Calculated properties

formula & symmetry & observed & method & result \\
\hline
Rb6SbO5Cl & F-43m & - & HSE06 hybrid DFT & calculated smallest direct gap 2.48 eV; bandgap calculated with spin–orbit coupling (SOC) 2.43 eV; calculated lowest direct bandgap including spin-orbit interaction 2.47 eV \\
ZrTiNi$_{2}$Sn$_{2}$ & Pm, monoclinic & - & HSE06 hybrid DFT & calculated smallest direct gap 0.57 eV; bandgap calculated with spin–orbit coupling (SOC) 0.57 eV; calculated lowest direct bandgap including spin-orbit interaction 0.57 eV \\
BeO & I4/m & BeO (P63mc): band gap = 10.5 eV & r2SCAN meta-GGA & calculated smallest direct gap 7.23 eV \\
C$_{6}$H$_{16}$AuBF$_{4}$N$_{4}$ & C2/c, monoclinic & - & HSE06 hybrid DFT & calculated smallest direct gap 2.87 eV; bandgap calculated with spin–orbit coupling (SOC) 2.73 eV; calculated lowest direct bandgap including spin-orbit interaction 2.73 eV \\
Li$_{5}$MnO$_{4}$ & P-1, triclinic & - & HSE06 hybrid DFT & calculated smallest direct gap 4.47 eV \\
MgCdCl4 & C2/m & - & HSE06 hybrid DFT & calculated smallest direct gap 5.52 eV; bandgap calculated with spin–orbit coupling (SOC) 5.38 eV \\
C7H12O10SZn & Cc & - & r2SCAN+rVV10 & calculated smallest direct gap 3.50 eV \\
Ba$_{2}$GaRuO$_{6}$ & Fm-3m, cubic & - & HSE06 hybrid DFT & calculated smallest direct gap 2.37 eV \\
9R-barium metasilicate & - & - & HSE06 hybrid DFT & calculated smallest direct gap 5.59 eV; bandgap calculated with spin–orbit coupling (SOC) 5.32 eV \\
Rb3Tl3HgCl8 & R-3m & - & HSE06 hybrid DFT & calculated smallest direct gap 4.00 eV; bandgap calculated with spin–orbit coupling (SOC) 3.80 eV; calculated lowest direct bandgap including spin-orbit interaction 3.99 eV \\
C$_{13}$H$_{16}$O & Cc, monoclinic & - & HSE06 hybrid DFT & calculated smallest direct gap 5.26 eV; bandgap calculated with spin–orbit coupling (SOC) 5.02 eV \\
rocksalt scandium nitride & - & smallest direct gap = 2.1 eV (rock-salt), band gap = 0.9 eV & HSE06 hybrid DFT & calculated smallest direct gap 2.01 eV; bandgap calculated with spin–orbit coupling (SOC) 0.91 eV \\
TlSn$_{2}$VF$_{8}$ & P-1, triclinic & - & r2SCAN+U & calculated smallest direct gap 1.79 eV; bandgap calculated with spin–orbit coupling (SOC) 1.71 eV \\
Cu$_{3}$RhF$_{9}$ & Cc, monoclinic & - & HSE06 hybrid DFT & calculated smallest direct gap 3.50 eV \\
K2TlVCl6 & P-1 & - & HSE06 hybrid DFT & calculated smallest direct gap 2.88 eV; bandgap calculated with spin–orbit coupling (SOC) 2.77 eV \\
Zn$_{2}$SnCl$_{6}$ & C2/c, monoclinic & - & r2SCAN+rVV10 & calculated smallest direct gap 3.34 eV; bandgap calculated with spin–orbit coupling (SOC) 3.30 eV \\
PbCo3(CO3)4 & R32 & - & HSE06 hybrid DFT & calculated smallest direct gap 4.49 eV; bandgap calculated with spin–orbit coupling (SOC) 4.43 eV \\
Rb$_{2}$TeI$_{4}$ & I4/mmm, tetragonal & - & HSE06 hybrid DFT & calculated smallest direct gap 2.35 eV; bandgap calculated with spin–orbit coupling (SOC) 2.22 eV; calculated lowest direct bandgap including spin-orbit interaction 2.30 eV \\
NaGe3AsP2 & Pmc21 & - & r2SCAN meta-GGA & calculated smallest direct gap 1.57 eV \\
marcasite iron ditelluride & Pnnm, orthorhombic & band gap = 0.92 eV (marcasite, polycrystal, thermal gap, from data above 600 K) & r2SCAN meta-GGA & calculated smallest direct gap 0.90 eV; bandgap calculated with spin–orbit coupling (SOC) 0.41 eV \\
Li$_{2}$PdTeO$_{6}$ & Pnn2, orthorhombic & - & HSE06 hybrid DFT & calculated smallest direct gap 3.18 eV; bandgap calculated with spin–orbit coupling (SOC) 3.19 eV; calculated lowest direct bandgap including spin-orbit interaction 3.19 eV \\
PuSbI$_{6}$ & C2, monoclinic & - & HSE06 hybrid DFT & calculated smallest direct gap 2.64 eV \\
Na$_{2}$ScOsO$_{6}$ & C2/m, monoclinic & - & HSE06 hybrid DFT & calculated smallest direct gap 0.92 eV \\
FeScF$_{5}$ & P2$_{1}$/c, monoclinic & - & HSE06 hybrid DFT & calculated smallest direct gap 4.34 eV \\